Computed values

Task: estimate the spin-polarised G0W0 from HSE06 (with r2SCAN+U's spin-orbit coupling added) result for CrVSe2Cl2 (Pmm2) (start: HSE06).
Answer: band gap by G0W0 from HSE06 with spin-orbit coupling 1.18 eV, splitting of the conduction edge between the spins by G0W0 from HSE06 with spin-orbit coupling 0.94 eV and margin from the conduction edge up to the lowest empty d level by G0W0 from HSE06 with spin-orbit coupling 0.00 eV